Formula & Symmetry & Case & Theory & Remark & Result \\
\hline
In$_2$ZnGeO$_6$ & R3 & - & GGA-PBEsol & - & polycrystalline shear modulus in the Voigt-Reuss-Hill approximation 59.59 GPa; E$_{Hill}$ 157.7 GPa; single-crystal elastic constant C11 289.2 GPa; single-crystal elastic constant C12 145.1 GPa; single-crystal elastic constant C13 80.70 GPa \\
Cd3Hg2ZnTe6 & P3m1 & - & MACE-MPA-0 (machine-learned potential) & - & polycrystalline shear modulus in the Voigt-Reuss-Hill approximation 12.89 GPa; E$_{Hill}$ 34.41 GPa; single-crystal elastic constant C11 53.33 GPa; single-crystal elastic constant C12 29.64 GPa; single-crystal elastic constant C13 20.78 GPa; single-crystal elastic constant C33 63.39 GPa \\
intermetallic NiRhCu$_3$ & Imm2 & - & SevenNet-l3i5 (machine-learned potential) & - & polycrystalline shear modulus in the Voigt-Reuss-Hill approximation 49.93 GPa; E$_{Hill}$ 135.9 GPa; isotropic Poisson ratio (VRH) 0.361; longitudinal acoustic velocity (polycrystalline average) 4.911 km s⁻¹; shear sound speed (polycrystalline) 2.289 km s⁻¹; Debye characteristic temperature from elastic data 332.6 K \\
AuAsTe & C2/c & - & PET-OMAD-S (machine-learned potential) & doubtful: it relaxed to a cell whose proportions differ from the given one's by over 8% & polycrystalline shear modulus in the Voigt-Reuss-Hill approximation 22.05 GPa; E$_{Hill}$ 55.94 GPa; isotropic Poisson ratio (VRH) 0.269; longitudinal acoustic velocity (polycrystalline average) 2.738 km s⁻¹; shear sound speed (polycrystalline) 1.540 km s⁻¹; Debye characteristic temperature from elastic data 177.4 K \\
Ba$_5$As$_2$OSe & P4/mmm & - & SevenNet-0 (machine-learned potential) & - & polycrystalline shear modulus in the Voigt-Reuss-Hill approximation 14.02 GPa; E$_{Hill}$ 35.78 GPa; single-crystal elastic constant C11 55.55 GPa; single-crystal elastic constant C12 16.34 GPa; single-crystal elastic constant C13 13.95 GPa; single-crystal elastic constant C33 42.34 GPa \\
intermetallic Pt$_4$Cd$_3$Al & I4/mmm & - & MACE-MPA-0 (machine-learned potential) & - & polycrystalline shear modulus in the Voigt-Reuss-Hill approximation 49.65 GPa; E$_{Hill}$ 134.1 GPa; single-crystal elastic constant C11 200.7 GPa; single-crystal elastic constant C12 109.2 GPa; single-crystal elastic constant C13 130.6 GPa; single-crystal elastic constant C33 203.4 GPa \\
ordered MgS$_{0.25}$Se$_{0.75}$ & P3m1 & - & PET-OMat-S (machine-learned potential) & - & polycrystalline shear modulus in the Voigt-Reuss-Hill approximation 15.77 GPa; E$_{Hill}$ 42.56 GPa; single-crystal elastic constant C11 70.68 GPa; single-crystal elastic constant C12 40.04 GPa; single-crystal elastic constant C13 33.76 GPa; single-crystal elastic constant C33 69.17 GPa \\
ZnSb2O6 & P-31m & - & N12 & - & polycrystalline shear modulus in the Voigt-Reuss-Hill approximation 55.93 GPa; E$_{Hill}$ 147.6 GPa; single-crystal elastic constant C11 299.5 GPa; single-crystal elastic constant C12 144.7 GPa; single-crystal elastic constant C13 69.95 GPa \\
intermetallic TiWCoCu & Pm & - & SevenNet-0 (machine-learned potential) & doubtful: it relaxed to a cell whose proportions differ from the given one's by over 8% & polycrystalline shear modulus in the Voigt-Reuss-Hill approximation 46.04 GPa; E$_{Hill}$ 129.3 GPa; isotropic Poisson ratio (VRH) 0.405; longitudinal acoustic velocity (polycrystalline average) 5.154 km s⁻¹; shear sound speed (polycrystalline) 2.064 km s⁻¹; Debye characteristic temperature from elastic data 291.6 K \\
Ni$_3$MnTe$_2$Se$_2$ & Cmm2 & - & SevenNet-l3i5 (machine-learned potential) & - & polycrystalline shear modulus in the Voigt-Reuss-Hill approximation 13.99 GPa; E$_{Hill}$ 38.86 GPa; isotropic Poisson ratio (VRH) 0.389; longitudinal acoustic velocity (polycrystalline average) 3.419 km s⁻¹; shear sound speed (polycrystalline) 1.458 km s⁻¹; Debye characteristic temperature from elastic data 179.8 K \\
CdZn$_2$Te$_3$ (cadmium zinc telluride) & P3m1 & - & MACE-MPA-0 (machine-learned potential) & - & polycrystalline shear modulus in the Voigt-Reuss-Hill approximation 16.40 GPa; E$_{Hill}$ 43.40 GPa; single-crystal elastic constant C11 66.57 GPa; single-crystal elastic constant C12 29.23 GPa; single-crystal elastic constant C13 24.90 GPa; single-crystal elastic constant C33 76.99 GPa \\
Ca$_2$Ti$_2$O$_5$ (calcium titanium oxide) & P4/mmm & - & SevenNet-l3i5 (machine-learned potential) & - & polycrystalline shear modulus in the Voigt-Reuss-Hill approximation 61.90 GPa; E$_{Hill}$ 160.1 GPa; single-crystal elastic constant C11 289.6 GPa; single-crystal elastic constant C12 162.7 GPa; single-crystal elastic constant C13 53.87 GPa; single-crystal elastic constant C33 153.5 GPa \\
intermetallic GdNb$_2$Al$_4$ & I4/mmm & - & PET-OMat-S (machine-learned potential) & - & polycrystalline shear modulus in the Voigt-Reuss-Hill approximation 68.05 GPa; E$_{Hill}$ 166.2 GPa; single-crystal elastic constant C11 195.6 GPa; single-crystal elastic constant C12 64.26 GPa; single-crystal elastic constant C13 57.86 GPa; single-crystal elastic constant C33 151.0 GPa \\
Ag2Cu4Pt & Imm2 & - & PET-OMAD-S (machine-learned potential) & - & polycrystalline shear modulus in the Voigt-Reuss-Hill approximation 44.34 GPa; E$_{Hill}$ 121.3 GPa; isotropic Poisson ratio (VRH) 0.368; longitudinal acoustic velocity (polycrystalline average) 4.252 km s⁻¹; shear sound speed (polycrystalline) 1.945 km s⁻¹; Debye characteristic temperature from elastic data 274.4 K \\
YRh$_2$InGe (yttrium rhodium indium germanide) & P4/nmm & - & SevenNet-0 (machine-learned potential) & - & polycrystalline shear modulus in the Voigt-Reuss-Hill approximation 10.64 GPa; E$_{Hill}$ 31.03 GPa; single-crystal elastic constant C11 130.6 GPa; single-crystal elastic constant C12 117.3 GPa; single-crystal elastic constant C13 113.1 GPa; single-crystal elastic constant C33 185.2 GPa \\
Fe5Co2 & C2/m & - & EAM (force field) & - & polycrystalline shear modulus in the Voigt-Reuss-Hill approximation 73.84 GPa; E$_{Hill}$ 194.9 GPa; isotropic Poisson ratio (VRH) 0.320; longitudinal acoustic velocity (polycrystalline average) 5.837 km s⁻¹; shear sound speed (polycrystalline) 3.003 km s⁻¹; Debye characteristic temperature from elastic data 443.5 K \\
ordered ZnS$_{0.5}$Se$_{0.25}$Te$_{0.25}$ & Aem2 & - & PET-OMAD-S (machine-learned potential) & - & polycrystalline shear modulus in the Voigt-Reuss-Hill approximation 29.20 GPa; E$_{Hill}$ 75.93 GPa; highest zone-center phonon frequency of the computed cell 309.2 cm-1; energy difference ΔE with respect to the I$\bar{4}$2m ordered configuration -7.290 meV/atom; isotropic Poisson ratio (VRH) 0.300; longitudinal acoustic velocity (polycrystalline average) 4.509 km s⁻¹ \\
ordered ZnSe$_{0.2}$Te$_{0.8}$ & I$\bar{4}$ & - & SevenNet-0 (machine-learned potential) & - & polycrystalline shear modulus in the Voigt-Reuss-Hill approximation 14.87 GPa; E$_{Hill}$ 40.02 GPa; single-crystal elastic constant C11 59.69 GPa; single-crystal elastic constant C12 33.23 GPa; single-crystal elastic constant C13 37.09 GPa; single-crystal elastic constant C33 55.00 GPa \\
Ba2Mg6Si2Ge & Imm2 & - & PET-OMat-S (machine-learned potential) & - & polycrystalline shear modulus in the Voigt-Reuss-Hill approximation 29.77 GPa; E$_{Hill}$ 71.49 GPa; highest zone-center phonon frequency of the computed cell 303.1 cm-1; energy difference ΔE with respect to the Amm2 ordered configuration 0.174 meV/atom; isotropic Poisson ratio (VRH) 0.201; longitudinal acoustic velocity (polycrystalline average) 5.016 km s⁻¹ \\
Al$_2$Ge$_2$O$_7$ & C2/m & pressurized to 9 GPa & r2SCAN meta-GGA & - & polycrystalline shear modulus in the Voigt-Reuss-Hill approximation 86.53 GPa; E$_{Hill}$ 229.3 GPa; isotropic Poisson ratio (VRH) 0.325; longitudinal acoustic velocity (polycrystalline average) 8.518 km s⁻¹; shear sound speed (polycrystalline) 4.338 km s⁻¹ \\
intermetallic La$_3$LuIn$_4$ & P4/mmm & - & PET-OMat-S (machine-learned potential) & - & polycrystalline shear modulus in the Voigt-Reuss-Hill approximation 17.13 GPa; E$_{Hill}$ 46.04 GPa; single-crystal elastic constant C11 53.84 GPa; single-crystal elastic constant C12 47.64 GPa; single-crystal elastic constant C13 43.93 GPa; single-crystal elastic constant C33 64.89 GPa \\
ordered Mg$_{0.25}$Hg$_{0.75}$S$_{0.5}$Se$_{0.5}$ & Fmm2 & - & GGA-PBEsol & - & polycrystalline shear modulus in the Voigt-Reuss-Hill approximation 14.72 GPa; E$_{Hill}$ 40.50 GPa; isotropic Poisson ratio (VRH) 0.375; longitudinal acoustic velocity (polycrystalline average) 3.325 km s⁻¹; shear sound speed (polycrystalline) 1.486 km s⁻¹; Debye characteristic temperature from elastic data 167.6 K \\
MgSrSSe & R3m & - & GGA-PBEsol & - & polycrystalline shear modulus in the Voigt-Reuss-Hill approximation 32.12 GPa; E$_{Hill}$ 81.42 GPa; single-crystal elastic constant C11 95.60 GPa; single-crystal elastic constant C12 39.82 GPa; single-crystal elastic constant C13 37.91 GPa \\
ordered Mg$_{0.125}$Zn$_{0.875}$Te & I$\bar{4}$2m & - & PET-OMAD-S (machine-learned potential) & - & polycrystalline shear modulus in the Voigt-Reuss-Hill approximation 21.24 GPa; E$_{Hill}$ 55.30 GPa; single-crystal elastic constant C11 64.51 GPa; single-crystal elastic constant C12 37.16 GPa; single-crystal elastic constant C13 37.58 GPa; single-crystal elastic constant C33 65.01 GPa \\